{"formula": "monoclinic SiGe2S6", "sg": "C2", "xc": "r2SCAN", "remark": "doubtful: it includes the strain energy of another functional's geometry", "energy of mixing from SiS2 and GeS2 in the P3221 structure [meV/atom]": -0.976}